BeHgS2 (P-4m2, tetragonal), Al incorporated on the Be sublattice, substitution level 1/8 by DFT-LDA => calculated max. energy gap near E_F 0.898 eV, calculated electronic gap between occupied and empty levels 0.000 eV
Ba2BiAs5 (Cm, monoclinic) by DFT (PBEsol) => density of states N(E) averaged over approximately E_F ± 0.4 eV 0.196 states/eV per atom, mixing energy relative to BaAs3 and BaBi3 in the C2/m structure 4.981 meV per atom